First-principles data

scalar-relativistic LDA gives a free pair of neutral niobium and tungsten atoms (lowest electronic state found, head-on collision, by centre-of-mass energy) (remark: not checked against measurements) a distance of closest approach (at 300 eV) of 0.932 Å, a distance of closest approach (at 1000 eV) of 0.705 Å and a distance of closest approach (at 3000 eV) of 0.520 Å.
scalar-relativistic r2SCAN gives a free pair of neutral carbon and lutetium atoms (lowest electronic state found, head-on collision, by centre-of-mass energy) (remark: not checked against measurements) a distance of closest approach (at 1 eV) of 1.441 Å, a distance of closest approach (at 3 eV) of 1.373 Å, a distance of closest approach (at 10 eV) of 1.228 Å, a distance of closest approach (at 30 eV) of 1.045 Å, a distance of closest approach (at 100 eV) of 0.830 Å and a distance of closest approach (at 300 eV) of 0.632 Å.
scalar-relativistic r2SCAN gives a free pair of neutral aluminum and germanium atoms (lowest electronic state found, head-on collision, by centre-of-mass energy) (remark: not checked against measurements) a distance of closest approach (at 1 eV) of 1.782 Å, a distance of closest approach (at 3 eV) of 1.673 Å, a distance of closest approach (at 10 eV) of 1.460 Å, a distance of closest approach (at 30 eV) of 1.196 Å, a distance of closest approach (at 100 eV) of 0.904 Å and a distance of closest approach (at 300 eV) of 0.688 Å.
scalar-relativistic MP2 gives a free pair of neutral beryllium and lead atoms (lowest electronic state found, head-on collision, by centre-of-mass energy) (remark: not checked against measurements) a distance of closest approach (at 300 eV) of 0.623 Å and a distance of closest approach (at 1000 eV) of 0.4068 Å.
scalar-relativistic LDA predicts that a free pair of neutral lithium and germanium atoms (lowest electronic state found, head-on collision, by centre-of-mass energy) (remark: not checked against measurements) has a distance of closest approach (at 1 eV) of 1.606 Å, a distance of closest approach (at 3 eV) of 1.465 Å, a distance of closest approach (at 10 eV) of 1.172 Å, a distance of closest approach (at 30 eV) of 0.900 Å, a distance of closest approach (at 100 eV) of 0.650 Å and a distance of closest approach (at 300 eV) of 0.4485 Å.
scalar-relativistic LDA predicts that a free pair of neutral selenium and krypton atoms (lowest electronic state found, head-on collision, by centre-of-mass energy) (remark: not checked against measurements) has a distance of closest approach (at 1 eV) of 2.102 Å, a distance of closest approach (at 3 eV) of 1.898 Å, a distance of closest approach (at 10 eV) of 1.648 Å, a distance of closest approach (at 30 eV) of 1.398 Å, a distance of closest approach (at 100 eV) of 1.107 Å and a distance of closest approach (at 300 eV) of 0.844 Å.
scalar-relativistic MP2 gives a free pair of neutral scandium and bromine atoms (lowest electronic state found, head-on collision, by centre-of-mass energy) (remark: not checked against measurements; less sure, as one determinant describes the pair poorly) a distance of closest approach (at 100 eV) of 1.051 Å.
scalar-relativistic PBE0 gives a free pair of neutral scandium and silver atoms (lowest electronic state found, head-on collision, by centre-of-mass energy) (remark: not checked against measurements) a distance of closest approach (at 1 eV) of 1.989 Å, a distance of closest approach (at 3 eV) of 1.833 Å, a distance of closest approach (at 10 eV) of 1.584 Å, a distance of closest approach (at 30 eV) of 1.331 Å, a distance of closest approach (at 100 eV) of 1.050 Å and a distance of closest approach (at 300 eV) of 0.815 Å.
scalar-relativistic PBE0 gives a free pair of neutral fluorine and antimony atoms (lowest electronic state found, head-on collision, by centre-of-mass energy) (remark: not checked against measurements) a distance of closest approach (at 1000 eV) of 0.4853 Å and a distance of closest approach (at 3000 eV) of 0.3171 Å.
scalar-relativistic r2SCAN predicts that an isolated pair of neutral In and Pb atoms (lowest electronic state found, head-on collision, by centre-of-mass energy) (remark: not checked against measurements) has a distance of closest approach (at 300 eV) of 1.034 Å, a distance of closest approach (at 1000 eV) of 0.773 Å and a distance of closest approach (at 3000 eV) of 0.568 Å.
scalar-relativistic ωB97M-V gives a free pair of neutral potassium and germanium atoms (lowest electronic state found, head-on collision, by centre-of-mass energy) (remark: not checked against measurements) a distance of closest approach (at 1000 eV) of 0.523 Å and a distance of closest approach (at 3000 eV) of 0.3513 Å.
scalar-relativistic r2SCAN gives an isolated pair of neutral B and V atoms (lowest electronic state found, head-on collision, by centre-of-mass energy) (remark: not checked against measurements) a distance of closest approach (at 300 eV) of 0.4964 Å, a distance of closest approach (at 1000 eV) of 0.3082 Å and a distance of closest approach (at 3000 eV) of 0.1852 Å.